DFT results

We ran r2SCAN molecular dynamics on the recoil ejection of HF from the surface of amorphous SiO2 bearing free OH, reconstructed and then loaded with 5.5 HF per square nanometre (HF given 1.144 eV along the outward surface normal as one unit, without covalent bonds to the substrate, F 2.78 Å beneath the top atom, 1.45 nm² cell, T = 0 K, one MD run) (remark: may be off, as the trajectory didn't conserve energy well; a learned potential made the glass) and found that its kinetic energy of HF along the surface normal at t = 134.8 fs is 0.36 eV, its kinetic energy of HF along the surface normal at t = 163.3 fs is 0.26 eV and its kinetic energy of HF along the surface normal at t = 197.8 fs is 0.19 eV.